Calculated properties

Task: estimate the DFT (r2SCAN) result for ScMgIrZn (F-43m).
Answer: colour CIELAB (L*) 69, colour CIELAB (a*) 10, colour CIELAB (b*) -7 and colour CIELAB (C*) 12

Q: What does DFT (r2SCAN) give for Ti3NiO (Cmcm)?
A: The colour CIELAB (L*) is 78, the colour CIELAB (a*) is 3, the colour CIELAB (b*) is 5 and the colour CIELAB (C*) is 6.

Q: What does DFT (r2SCAN) give for Mo<sub>3</sub>Ni<sub>2</sub>Pt<sub>4</sub> (C2/m)?
A: The colour CIELAB (L*) is 84, the colour CIELAB (a*) is -1, the colour CIELAB (b*) is 0.00 and the colour CIELAB (C*) is 1.

Task: estimate the DFT (r2SCAN) result for CaIrSn (Pnma).
Answer: colour CIELAB (L*) 80, colour CIELAB (a*) -3, colour CIELAB (b*) 14 and colour CIELAB (C*) 14

Task: estimate the DFT (r2SCAN) result for Sr<sub>2</sub>CaLaIr (P4/mmm).
Answer: colour CIELAB (L*) 76, colour CIELAB (a*) 8, colour CIELAB (b*) -2 and colour CIELAB (C*) 8

Task: estimate the DFT (r2SCAN) result for TbTl (Pm-3m).
Answer: colour CIELAB (L*) 84, colour CIELAB (a*) -1, colour CIELAB (b*) 1 and colour CIELAB (C*) 2

Task: estimate the DFT (r2SCAN) result for La<sub>3</sub>Rh<sub>2</sub>Ga<sub>3</sub> (P-62m).
Answer: colour CIELAB (L*) 80, colour CIELAB (a*) -2, colour CIELAB (b*) 8 and colour CIELAB (C*) 8

Task: estimate the DFT (r2SCAN) result for CeRh<sub>2</sub>Si<sub>2</sub> (I4/mmm).
Answer: colour CIELAB (L*) 77, colour CIELAB (a*) 3, colour CIELAB (b*) 7 and colour CIELAB (C*) 8